First-principles data

Sr2Zn3O5 (#71) by rigid-ion Morse (force field) → B0 113 GPa
PbBe3TeSSe2 (#8) by MACE-MPA-0 (machine-learned potential) → B0 54 GPa
ordered Ba5Sb0.5P3.5 (#5) by PET-OMAD-S (machine-learned potential) → B0 33 GPa
CaZn3W4O16 (P2) by PET-OMAD-S+D3(BJ) (machine-learned potential) → B0 146 GPa